Calculated properties

hydroxylated anatase TiO2(001), with 4.7 terminal OH per nm², surface Ti atom (bonded to 6 O; 1.4 Å below the adsorbate-free surface's top heavy atom) beside intact adsorbed HfI4, coverage 0.78 per nm²; HSE06 ΔSCF on r²SCAN+rVV10 geometries (remark: its lab check passed, but had no case like this; the real surface's full reconstruction is left out; less sure, as electrons probably drifted into a level that the hole pulls down; less sure for a transition metal in a compound); core-level Ti 2p3/2 binding-energy shift (relative to the substrate's own line) -0.63 eV
bare C54-phase TiSi$_{2}$(001), surface Ti atom (bonded to 8 Si, and to O of the adsorbate; 0.2 Å above the adsorbate-free surface's top heavy atom) beside intact adsorbed MoOCl4, adsorbate coverage of 0.64 per nm²; r²SCAN ΔSCF on r²SCAN+rVV10 geometries (remark: its lab check passed, but had no case like this; the thin slab distorts; the surface is metastable, as it has a lower form; partly dissociated, with a bond stretched by over 18%; at best metastable, as a reacted form is lower); core-level Ti 2p3/2 binding-energy shift (relative to the substrate's own line) 0.76 eV; initial-state part of the Ti 2p3/2 shift (relative to the substrate's own line) 0.89 eV; final-state (screening) part of the Ti 2p3/2 shift (relative to the substrate's own line) -0.13 eV